Computed values

Formula, System, Method, Remark, Log10 of the uptake rate on oxidised TiN over that on Si3N4 (250 °C), Log10 of the uptake rate on oxidised TiN over that on Si3N4 (400 °C), Log10 of the uptake rate on oxidised TiN over that on Si3N4 (550 °C)
"TiN(111), with a full layer of O in the places of the next N, and H on one O in three versus amorphous Si3N4 with 4.3 NH2 and 4.3 NH per nm²", "initial uptake of MoF6 with no inhibitor, gas-phase precursor at a pressure of 10 Pa", transition-state theory on r2SCAN+rVV10 (no better than guessing on published processes), "this method missed its lab check on sticking probabilities; first steps on ideal surfaces, not a film's selectivity; one patch of a glass that a learned potential made; the slab has a lower form; this approach missed its lab check on selectivity", 0.2, 1.0, 1.7